Crystal	Space group	Method	Elastic stiffness constant C$_{33}$ [GPa]	Elastic stiffness constant C$_{44}$ [GPa]	Poisson's ratio (Hill)	Polycrystalline longitudinal sound velocity [km s⁻¹]	Transverse acoustic velocity v$_T$ in polycrystalline form [km s⁻¹]	Elastic-constant Debye temperature T$_D$ [K]
Na$_2$TeF$_6$	P$\bar{3}$1m, trigonal	GGA-PBEsol	55.50	29.62	0.290	4.240	2.305	312.6